DFT results

HSE predicts that a titanium substitutional on magnesium (TiMg) in rock-salt magnesia (charge +1, spin 1/2, about D4h symmetry, nucleus: Ti with 6 O at 2.01 to 2.09 Å, part of the defect and with the most spin) (remark: transition-metal guests' couplings missed their lab check; much of the isotropic part may be the PAW potential's error; the orbital term is left out, and may be large) has a smallest-magnitude principal value of the ⁴⁷Ti hyperfine tensor of 26.2 MHz, a ⁴⁷Ti hyperfine matrix eigenvalue with the second-largest absolute value of 26.2 MHz, a principal titanium-47 hyperfine parameter of greatest magnitude of 79.0 MHz and a core spin-polarisation contribution to the ⁴⁷Ti Fermi contact term of 60.1 MHz. HSE gives a cobalt substitutional on titanium (CoTi) in anatase titania in I41/amd (charge +2, spin 3/2, about C1 symmetry, nucleus: Ti with 6 O at 1.86 to 2.32 Å, 3.13 Å from the atom with the most spin) (remark: hardly checked against measurements for such a metal; a lower, rearranged state exists) a smallest-magnitude principal value of the ⁴⁷Ti hyperfine tensor of 0.82 MHz, a ⁴⁷Ti hyperfine matrix eigenvalue with the second-largest absolute value of 1.03 MHz, a principal titanium-47 hyperfine parameter of greatest magnitude of 1.10 MHz and a core spin-polarisation contribution to the ⁴⁷Ti Fermi contact term of -0.25 MHz.